{"formula": "Ta2La2SrN6", "sg": "I4/mmm, tetragonal", "case": "600 K", "xc": "r2SCAN", "median MFP of heat-carrying phonons [nm]": 4.7, "median velocity of the phonons responsible for heat conduction [km/s]": 2.8, "median lifetime of heat-carrying phonons [ps]": 2.5}